Calculated properties

rev-vdW-DF2 gives the reaction TiF4* + H* → TiF3* + HF* on Si/Ti-terminated C54-TiSi2(131) (axes a < b < c) (remark: the saddle is only one stage's, and another may be higher; DFT didn't follow the whole path) a Ti-F bond length in the transition state (breaking bond) of 3.39 angstrom, a d_TS(F-H), forming bond of 0.94 angstrom, a rigid-slab imaginary frequency at the first-order saddle point, given as a positive number of 47 cm⁻¹, a transition-state net Bader charge of the adsorbate of -0.31 e and a zero-point vibrational energy correction to the forward reaction barrier of 0.05 eV.